First-principles data

According to DFT (PBEsol), Sn5C4O (Immm) has a DOS within ~0.2 eV of E_F of 0.144 states/eV per atom.
At the vdW-DF3-opt2 level, Ni2CuSn4 (R-3m) shows a DOS within ~0.2 eV of E_F of 0.380 states/eV per atom.